At the rVV10 level, Sb2OSTe [C2/m] shows a cell volume per atom of 25.9 Å³/atom.
At the PET-OMat-S+D3(BJ) (machine-learned potential) level, BaSrBiInS₅ [Cmc2₁, no. 36] shows a S-wave velocity of the polycrystalline material of 2.116 km s⁻¹ and a Debye temperature from elastic constants of 237.7 K.